bare Ir(111) surface, ordered monolayer of the carboxylic acid C7HF5O2 (R-COOH → RCOO* + ½ H2, R = pentafluorophenyl), coverage 3.14 molecules nm⁻², 2 per surface cell by BEEF-vdW on rev-vdW-DF2 geometries (remark: not checked against measurements) => φ (uncoated substrate) 5.72 eV
bare Co(0001) surface, ordered monolayer of the phosphonic acid C12H24F3O3P (R-PO(OH)2 → RPO3H* + ½ H2, R = 12,12,12-trifluorododecyl), coverage 4.76 molecules nm⁻², 1 per surface cell by optB88-vdW on rev-vdW-DF2 geometries (remark: not checked against measurements; noisy by about 0.05 eV) => φ (uncoated substrate) 5.24 eV